First-principles data

[RPA+ on HSE06's orbitals] β-gallium(III) oxide, Ge diffusing interstitially, 2+ charge state (remark: this method missed its lab check): migration energy along the [0 1 0] direction = 0.83 eV
[r²SCAN] zinc-blende ZnS, In diffusing interstitially, 1+ charge state (remark: this method missed its lab check): barrier to long-range migration in 3D = 0.39 eV
[r²SCAN] BN (space group P63/mmc), Cu migration by the interstitial mechanism, hexagonal, charge 0, unpaired electrons: 1: 2D migration barrier in the (0 0 1) plane = 0.20 eV
[CCSD(T) embedded in RPA+] wurtzite aluminum nitride, Ca diffusing interstitially, 2+ charge state (remark: this method missed its lab check): migration energy barrier Em within the (0 0 1) plane = 0.78 eV
[HSE06] LaAlO3 (space group R-3c), Ca migration by the interstitial mechanism, rhombohedral, charge +2: migration energy along [1 2 -1] = 1.22 eV
[HSE06] wurtzite zinc oxide, Ar diffusing interstitially, neutral charge state (remark: this method missed its lab check): migration energy barrier Em within the (0 0 1) plane = 0.65 eV
[HSE06] zinc-blende ZnTe, Zr diffusing interstitially, 1+ charge state, unpaired electrons: 3 (remark: The search reached its limit of time before it had tried every likely hop, so a lower path is likelier than usual; If the spin changes on the way, to 1 unpaired electrons, the barrier in r2SCAN could be as low as 1.38 eV; this method missed its lab check): barrier to long-range migration in 3D = 2.14 eV
[r2SCAN on a learned potential's paths] beta-molybdenum disilicide (space group P6222, hexagonal), V(Si) migration, path: the easiest: diffusion barrier = 0.45 eV
[r²SCAN] bulk 2H-tungsten disulfide, Ti diffusing interstitially, 2+ charge state, unpaired electrons: 2 (remark: r2SCAN's barrier changed by -0.15 eV from the smaller supercell to the larger, so it may not be converged in the cell's size): 2D migration barrier in the (0 0 1) plane = 1.04 eV
[HSE06] In2O3, Ca migration by the vacancy mechanism, bixbyite, on In's site, paired with a vacancy of In, charge -4 (remark: The guest and the vacancy have formal charges of one sign, so they may repel, and be kept together only by the definition; this method missed its lab check): barrier to long-range migration in 3D = 2.17 eV
[r²SCAN] SiGe (space group F-43m), W migration by the interstitial mechanism, ordered zinc-blende, charge 0 (remark: At the highest saddle the closed shell isn't the lowest electronic state; If the spin changes on the way, to 2 unpaired electrons, the barrier in r2SCAN could be as low as 2.16 eV; If the spin changes on the way, to 2 unpaired electrons, the barrier in HSE06 could be as low as 2.18 eV; If the spin changes on the way, to 4 unpaired electrons, the barrier in r2SCAN in the smaller cell could be as low as 2.20 eV): E_mig for 3D diffusion = 2.58 eV
[CCSD(T) embedded in RPA+] Y2O3, S migration by the interstitial mechanism, bixbyite, charge +2 (remark: this method missed its lab check): barrier to long-range migration in 3D = 1.32 eV
[HSE06] zinc-blende cadmium telluride, Mo diffusing interstitially, 1+ charge state, unpaired electrons: 5 (remark: this method missed its lab check): barrier to long-range migration in 3D = 0.24 eV
[r²SCAN] tetragonal zirconium dioxide, vacancy-mediated La diffusion on the Zr sublattice, 5- charge state (remark: r2SCAN's barrier changed by -3.96 eV from the smaller supercell to the larger, so it may not be converged in the cell's size; With this defect the whole of the smaller supercell can distort from the tetragonal structure, and fall in r2SCAN by 1.0 eV; The lowest form's or the saddle's largest moves, in the smaller cell and then in HSE06, add up to over 0.8 Å, so HSE06's value is less sure): E_mig for 3D diffusion = 3.17 eV, highest saddle-point energy for solute jumps = 2.48 eV
[RPA+ on r2SCAN's orbitals] GaAs, Sc migration by the vacancy mechanism, zinc-blende, on Ga's site, paired with a vacancy of Ga, charge -3 (remark: this method missed its lab check): barrier to long-range migration in 3D = 2.04 eV
[r2SCAN on a learned potential's paths] Ti2GeSi (space group P21/m), Ge migration by the vacancy mechanism, path: the easiest: diffusion barrier = 0.74 eV